r²SCAN run on W2RhIr (Pmm2) finished: real part of the dielectric function at 633 nm = 6.1, imaginary part of the dielectric function at 633 nm = 20
r2SCAN+rVV10 run on SbAs2P (R3m) finished: ε_2^inter(0.5 eV) = 53, ε_2^inter(0.75 eV) = 40, ε_2^inter(1 eV) = 34, ε_2^inter(1.25 eV) = 35, ε_2^inter(1.5 eV) = 34, ε_2^inter(2 eV) = 32
r2SCAN+rVV10 run on C13H18O3 (P21) finished: average Bader charge of C = 0.17 e, average Bader charge of H = 0.07 e, average Bader charge of O = -1.15 e
r2SCAN+rVV10 run on Cu3I2Cl (Imm2) finished: E(VB) − E(VB−1) = 0.01 eV
r2SCAN+U+rVV10 run on AgCu2CoF8 (C2) finished: per-atom electron population of the occupied F(2p) states = 5.7, F 2p-band center vs. VBM (occupied states) = -3.94 eV
r²SCAN run on Cu2InAlSe4 (I-42m) finished: pressure coefficient of the band gap dE_g/dP = 54.0 meV/GPa, theoretical band gap volume deformation potential = -3.62 eV, theoretical rate of change of the minimum vertical gap with the natural logarithm of volume = -3.62 eV, bulk modulus under hydrostatic loading = 67.0 GPa
r²SCAN run on Hf5Sn3O (P63/mcm) finished: abs. cross section per particle volume (small sphere in water, 400–700 nm) = 13 μm²/μm³, abs. cross section per particle volume (small sphere in water, 700–1350 nm) = 6.0 μm²/μm³
r2SCAN+rVV10 run on VSbF10 (P-1) finished: elastic stiffness constant C24 = 0.5 GPa, elastic stiffness constant C25 = 0.3 GPa, elastic stiffness constant C26 = 1.5 GPa, elastic stiffness constant C34 = 2.8 GPa, elastic stiffness constant C35 = -0.3 GPa, elastic stiffness constant C36 = -0.4 GPa
r2SCAN+rVV10 run on Cs2Cu2ZrS4 (C222) finished: S 3p-band center vs. VBM (occupied states) = -2.64 eV
r2SCAN+rVV10 run on K4SnSiS6 (P1) finished: electric field gradient (EFG) V_zz at tin nuclei = -13.9 ×10²¹ V/m², EFG asymmetry parameter η at the Sn site = 0.93, electric field gradient (EFG) V_zz at silicon nuclei = -3.54 ×10²¹ V/m², EFG asymmetry parameter η at the Si site = 0.82
r2SCAN+U run on Ca3LaTi4O12 (Pm) finished: elastic stiffness constant C44 = 99.1 GPa, elastic stiffness constant C55 = 97.8 GPa, elastic stiffness constant C66 = 103 GPa, elastic stiffness constant C15 = 0.7 GPa, elastic stiffness constant C25 = 5.2 GPa, elastic stiffness constant C35 = -1.3 GPa
r²SCAN run on CaMgIr2Ga2 (P-3m1) finished: ε_2^inter(0.5 eV) = 31, ε_2^inter(0.75 eV) = 26, ε_2^inter(1 eV) = 25, ε_2^inter(1.25 eV) = 24, ε_2^inter(1.5 eV) = 29, ε_2^inter(2 eV) = 15
r2SCAN+rVV10 run on Sr3Rh (Cmcm) finished: bulk resistivity times mean free path along the axis where the product is largest = 36.9 ×10⁻¹⁶ Ω m²
r²SCAN run on MgNiAs (Pnma) finished: ħω_p = 3.80 eV, square root of the mean-square Fermi velocity = 4.26 ×10⁵ m/s, figure of merit ρ_0λ = 15.2 ×10⁻¹⁶ Ω m², min. plasma freq. = 2.36 eV, highest plasma frequency ω_p in any direction = 5.18 eV, resistivity–mean free path product along the best axis = 8.08 ×10⁻¹⁶ Ω m²
r2SCAN+rVV10 run on C16H10CdCl2N10S2 (P-1) finished: bulk modulus K = 13 GPa
r²SCAN run on MgAu2 (C2/m) finished: ħω_p = 7.53 eV, square root of the mean-square Fermi velocity = 11.5 ×10⁵ m/s, figure of merit ρ_0λ = 10.3 ×10⁻¹⁶ Ω m², min. plasma freq. = 6.95 eV, highest plasma frequency ω_p in any direction = 8.12 eV, resistivity–mean free path product along the best axis = 9.10 ×10⁻¹⁶ Ω m²
r²SCAN run on Sr2IrSi2 (C2/m) finished: strontium 4d density of states at the Fermi energy per eV per strontium atom = 0.32, iridium 5d density of states at the Fermi energy per eV per iridium atom = 0.33, silicon 3p density of states at the Fermi energy per eV per silicon atom = 0.27
r2SCAN+rVV10 run on Fr2Pd3NpS6 (Fmmm) finished: mean Bader atomic volume of francium = 41.1 Å³, mean Bader atomic volume of palladium = 19.5 Å³, mean Bader atomic volume of neptunium = 18.6 Å³, mean Bader atomic volume of sulfur = 26.6 Å³
r²SCAN run on Bi2CmTiNbO9 (P21) finished: energy above the convex hull = 0.0 meV atom⁻¹, atomisation energy per atom = 5.84 eV per atom, mass per unit volume = 8.50 g/cm3, total magnetization = 0.00 μB per formula unit, formation energy per atom including spin-orbit coupling = -2.547 eV per atom
r²SCAN run on CaAmV2O8 (I-4m2) finished: electron DOS mass m_de = 18 mₑ, 300 K effective density of conduction-band states N_C = 1.9e+21 cm^-3, energy separation to the next conduction band of the same spin = 0.00 eV, absolute energy difference between the majority- and minority-spin conduction band edges = 1.95 eV, hole effective mass = 5.5 mₑ, density of states effective mass of holes = 4.6 mₑ
r²SCAN run on RbLi6TaO6 (R-3m) finished: E(VB) − E(VB−1) = 0.14 eV
r²SCAN run on Sr2Ti4O9F2 (C2/m) finished: cell volume per atom = 12.3 Å³ per atom
r²SCAN run on SrNiCuSi (P-3m1) finished: unscreened plasma energy of the conduction electrons = 4.81 eV, minimum unscreened ħω_p over polarizations = 1.43 eV, lowest plasmon excitation energy = 12.41 eV, localized surface plasmon resonance quality factor −ε_1/ε_2 at 633 nm = 0.29, absorptance averaged over the solar spectrum in the opaque limit = 42 %, VLT (10 nm film) = 40 %
r²SCAN run on TiVIr2 (Cmcm) finished: elastic stiffness constant C44 = 166 GPa, elastic stiffness constant C55 = 108 GPa, elastic stiffness constant C66 = 125 GPa